Calculated properties

rMS-RPBEl predicts that Al6Mg2N in Fm-3m has a DOS within ~0.2 eV of E_F of 0.497 states/eV per atom.

TASK gives CuAg2OsO4 in P2/m a theoretical band gap of 0.00 eV.